With optB86b-vdW, we obtain for Ir2GeSb (Pmc21, no. 26) a DOS within ~0.2 eV of EF of 0.169 states/eV per atom.
Calculations on MoW3N8 (P-6m2) with DFT (PBEsol) yield a bulk modulus K of 372 GPa.